Simulation summary

Formula  Symmetry  System  Theory  Remark  Calculated widest gap near the Fermi level [eV]
monoclinic AgO<sub>7</sub>ScV<sub>2</sub>  C2  neutral O vacancy (site 3 of 4), 33 atoms/cell  DD-PBE0  doubtful  1.893